CdMg3Te4 (P-43m), nitrogen interstitial, ordered alloy; DD-RSH-CAM; nearest-neighbour N–Te distance, charge state +2: 1.94 angstrom; nearest-neighbour N–Te distance, charge state +1: 1.93 angstrom; nearest-neighbour N–Mg distance, charge state 0: 2.02 angstrom; nearest-neighbour N–Mg distance, charge state -1: 2.01 angstrom; nearest-neighbour N–Mg distance, charge state -2: 2.04 angstrom; nearest-neighbour N–Mg distance, charge state -3: 1.94 angstrom